Calculated properties

Sc₄BiSb₃Se₄ (I4mm, #107) / DFT-r2SCAN / formation energy from the elements -1.23 eV per atom